DFT results

Calculations on HfO2: polar orthorhombic HfO2 with 1 O, 1 Si, 1 Y and 1 H added, and 2 Hf removed, in charge state −2, structure 9f641b with DFT (r2SCAN) yield an energy relative to the starting structure of -0.93 eV.

With PBEsol, we obtain for Si: the Si(001) surface with 1 B, 2 Cl and 1 H added, structure 5a9f61 an energy relative to the starting structure of -1.09 eV.

With PBEsol, we obtain for Al2O3: α-Al2O3 with 1 N added and 3 O removed, in charge state +1, structure 2a9935 an energy relative to the starting structure of 0.14 eV.

Calculations on ZrO2: monoclinic ZrO2 with 1 C and 1 Y added, and 1 Zr removed, in charge state −1, structure 4bb153 with PBEsol yield an energy relative to the starting structure of 0.40 eV.

Calculations on SiC: 4H-SiC with 3 C and 1 O added, and 2 Si removed, structure 862e5e with PBEsol yield an energy relative to the starting structure of -4.48 eV.

With PBEsol, we obtain for MoS2 monolayer with 2 S removed and 2 O and 2 H added (configuration 127107) an energy relative to the starting structure of -3.01 eV.